First-principles data

compound, case, functional, remark, transition level above valence band of Si (+1/0) [eV]
a Si dangling bond (backed by two O and one Si) near the interface of SiO2 on Si(110), 1.4 Å into the amorphous SiO2 from interface 1, r2SCAN, one site in one model; the same calculation in HSE06 missed its lab check, 0.29